Computed values

| Formula | Space group | experiment | Method | Remark | Result |
|---|---|---|---|---|---|
| cubic perovskite ZrBaO3 | - | density = 6.23 g/cm³ (cubic perovskite, theoretical density), a = 4.193 Å (cubic perovskite) | GGA-PBEsol | - | ρ 6.277 g/cm³; mean nearest-neighbour (NN) spacing 2.264 Å; unit-cell edge length a 4.182 Å; ⟨d⟩ from the Zr site to its 6 NNs 2.091 Å |
| ScAuSe2 | I4_1/amd | - | WC | doubtful: it includes the strain energy of another functional's geometry | formation enthalpy -0.89 eV atom⁻¹ |